Simulation summary

compound	space group	theory	remark	ΔE_mix vs. C2 CdBi2Te2Se2 and C2 CdGa2Te2Se2 [meV atom⁻¹]
BiGaCdTe2Se2	C2	SevenNet-l3i5 (machine-learned potential)	doubtful: the cell and its end members may not have kept one structure	100.2